amorphous In-Ga-Zn oxide (In:Ga:Zn = 1:3:6), O atom (bonded to 1 In, 1 Ga and 2 Zn; 3.15 Å from the defect) at interstitial H (charge -1; as H on metal; nearest metals Zn at 1.7 Å, Zn at 1.8 Å, Zn at 1.9 Å, Zn at 2.4 Å and Ga at 3.1 Å) / r2SCAN (remark: not checked against measurements; a learned potential made the glass; usually not the lowest form at this charge; includes a lasting rearrangement of the glass; without the cell's charged background, about 0.2 eV higher per unit of positive charge; with the core hole its sign may differ) / initial-state ΔBE(O 1s) vs. the O mean in the defect-free film 0.11 eV / change in the atom's initial-state O 1s binding energy on introducing the defect 0.10 eV
Al7BN8 (Cm), lithium interstitial, chemically ordered alloy, elemental reservoirs (Δμi = 0 for all species) / rev-vdW-DF2 with HSE06 band edges (remark: a lower state may be missing; not checked against measurements) / midgap formation energy 0.76 eV / stable charge state q at midgap EF 1 e